Compound	Symmetry	System	Functional	Remark	Formation enthalpy [eV]
Pt1 Se2 Ta1 Te2	P-3m1, no. 164	neutral vacancy on the selenium sublattice (V_Se), 24-atom cell, from the pure elements	rVV10	-	1.8
Pt3 Sn2	Cmcm, no. 63	neutral hydrogen interstitial defect (H_i), 30-atom cell, Pt-rich	HSE06	doubtful: it includes the strain energy of another functional's geometry	0.6
Al6 As1 Ga1 P6	R3m, no. 160	neutral arsenic-on-phosphorus antisite (As_P) (site 6 of 6), 42-atom cell, from the pure elements	r²SCAN+D4	doubtful: it includes the strain energy of another functional's geometry	0.2
Ag1 La1 Mg2	F-43m, no. 216	neutral vacancy on the silver sublattice (V_Ag), 64-atom cell, from the pure elements	PBEsol	-	1.5
Cu1 Si1 Y1	P6_3/mmc, no. 194	neutral yttrium self-interstitial (Y_i), 24-atom cell, from the pure elements	r²SCAN+D3(BJ)-ATM	-	3.4
Ba2 Bi1 Ca1 O6	R-3, no. 148	neutral vacancy on the barium sublattice (V_Ba), 30-atom cell, from the pure elements	PBEsol	-	9.6
ordered In0.625Al0.375As	Pm, no. 6	neutral vacancy on the aluminum sublattice (V_Al) (site 3 of 3), 32-atom cell, from the pure elements	HSE06	doubtful: it includes the strain energy of another functional's geometry	4.7
Ag1 Ga1 Hg2 Se4	I-42m, no. 121	neutral vacancy on the mercury sublattice (V_Hg), 32-atom cell, from the pure elements	r2SCAN	doubtful	1.9
Ga1 Ir1 Y2	P4/mmm, no. 123	neutral vacancy on the yttrium sublattice (V_Y), 32-atom cell, from the pure elements	r2SCAN	-	2.7
Cu2 P3 Y2	P-1, no. 2	neutral phosphorus-on-copper antisite (P_Cu) (site 2 of 2), 28-atom cell, from the pure elements	SOGGA	doubtful: it includes the strain energy of another functional's geometry	2.0
Au2 Cu3 Pt2	P-1, no. 2	neutral platinum-on-copper antisite (Pt_Cu) (next to 4 Au, 6 Cu and 2 Pt), 28-atom cell, from the pure elements	r2SCAN	-	0.1
CsCuSe	Cmcm	neutral Se vacancy, 36-atom cell, from the pure elements	r²SCAN+D4	doubtful: it includes the strain energy of another functional's geometry	3.7
As2 Mn1 Sc6	P-62m, no. 189	neutral oxygen interstitial defect (O_i), 27-atom cell, from the pure elements	HSE06	doubtful: it includes the strain energy of another functional's geometry	-5.1
Ag2Cu3NiSn2	Pm	neutral Ni vacancy, 32-atom cell, from the pure elements	BEEF-vdW	doubtful: it includes the strain energy of another functional's geometry	0.4
Pb6 S1 Se2 Te3	P1, no. 1	neutral vacancy on the lead sublattice (V_Pb) (next to 4 Se and 2 Te), 24-atom cell, from the pure elements	PBEsol	-	2.0
Fe3 Ir1 Si4 Sr4	P-4m2, no. 115	neutral vacancy on the iron sublattice (V_Fe) (site 1 of 3), 24-atom cell, from the pure elements	MACE-MPA-0 (machine-learned potential)	-	0.9